DFT results

Within transition-state theory on RPBE, a single Mo adatom on Co(10-10) (remark: the same calculation in r2SCAN+rVV10 missed its lab check on barriers; the saddle is unconfirmed; functionals disagree on its spin) is found to have a Γ_hop per path in the easiest direction at 25 °C of 3.8e+08 s⁻¹, a Γ_hop per path in the easiest direction at 100 °C of 2.6e+09 s⁻¹, a Γ_hop per path in the easiest direction at 250 °C of 2.3e+10 s⁻¹ and a Γ_hop per path in the easiest direction at 400 °C of 7.7e+10 s⁻¹.

a single adsorbed Ru atom on Ru(0001) surface-alloyed with Cu to 25% of the top layer was studied in transition-state theory on PBEsol with r²SCAN+rVV10's prefactor (remark: not checked against measurements; the added element's arrangement is assumed), where its Γ_hop per path in the easiest direction at 25 °C equals 4.8e-10 s⁻¹, its Γ_hop per path in the easiest direction at 100 °C equals 1.3e-05 s⁻¹, its Γ_hop per path in the easiest direction at 250 °C equals 1.5 s⁻¹ and its Γ_hop per path in the easiest direction at 400 °C equals 910 s⁻¹.

Within transition-state theory on RPBE with r²SCAN+rVV10's prefactor, a single Ru adatom on S-covered Cu(100) (θ_S = 0.25 ML) (remark: not checked against measurements; functionals disagree on its spin; the added element's arrangement is assumed) is found to have a Γ_hop per path in the easiest direction at 25 °C of 9.9e-10 s⁻¹, a Γ_hop per path in the easiest direction at 100 °C of 2.3e-05 s⁻¹, a Γ_hop per path in the easiest direction at 250 °C of 2.2 s⁻¹ and a Γ_hop per path in the easiest direction at 400 °C of 1300 s⁻¹.

Within transition-state theory on r²SCAN+rVV10 with PBEsol's prefactor, a lone Cu adatom on the Ti-alloyed Ta(110) surface, with Ti in 25% of top-layer sites (remark: not checked against measurements; the slab's magnetism may be an artefact; the added element's arrangement is assumed) is found to have a Γ_hop per path in the easiest direction at 25 °C of 380000 s⁻¹, a Γ_hop per path in the easiest direction at 100 °C of 8.2e+06 s⁻¹, a Γ_hop per path in the easiest direction at 250 °C of 2.7e+08 s⁻¹ and a Γ_hop per path in the easiest direction at 400 °C of 1.9e+09 s⁻¹.

a lone Ru adatom on the Al-alloyed Mo(110) surface, with Al in 25% of top-layer sites was studied in transition-state theory on RPBE with r²SCAN+rVV10's prefactor (remark: not checked against measurements; the added element's arrangement is assumed), where its Γ_hop per path in the easiest direction at 25 °C equals 0.0018 s⁻¹, its Γ_hop per path in the easiest direction at 100 °C equals 1.8 s⁻¹, its Γ_hop per path in the easiest direction at 250 °C equals 4900 s⁻¹ and its Γ_hop per path in the easiest direction at 400 °C equals 390000 s⁻¹.

a single Ru adatom on one layer of pseudomorphic Nb on W(110) was studied in transition-state theory on r²SCAN+rVV10 (remark: not checked against measurements; the added element's arrangement is assumed), where its Γ_hop per path in the easiest direction at 25 °C equals 130 s⁻¹, its Γ_hop per path in the easiest direction at 100 °C equals 14000 s⁻¹, its Γ_hop per path in the easiest direction at 250 °C equals 3e+06 s⁻¹ and its Γ_hop per path in the easiest direction at 400 °C equals 5.9e+07 s⁻¹.

a lone rhodium adatom on Rh(111) was studied in transition-state theory on RPBE with PBEsol's prefactor (remark: the same calculation in r2SCAN+rVV10 missed its lab check on barriers; functionals disagree on its spin), where its Γ_hop per path in the easiest direction at 25 °C equals 1.6e+10 s⁻¹ and its Γ_hop per path in the easiest direction at 100 °C equals 4.2e+10 s⁻¹.